First-principles data

crystal; symmetry; case; method; ΔE_sub [eV]
BaPd4Bi2; P42/mnm; Cd substituting for Bi, 1 in 8; MACE-MPA-0 (machine-learned potential); 0.2